ScTlK2Br6 in Fm-3m by SCAN → calculated bandgap energy 3.18 eV